LDA predicts that IrMoNbPt [Pmm2, orthorhombic] has a calculated electronic band gap of 0.00 eV.
phonons alone in r2SCAN, at 300 K predicts that BaGeMg2Si [I4mm, tetragonal] has a mean free path of conduction electrons at 300 K with the r2SCAN meta-GGA of 11.4 nm.